DFT results

AuMn5 (Cmmm, orthorhombic); LDA; net magnetic moment μ: 0.00 Bohr magnetons per atom
CdIr2Nd (Pmma, orthorhombic); MACE-MPA-0 (machine-learned potential); incompressibility: 96 GPa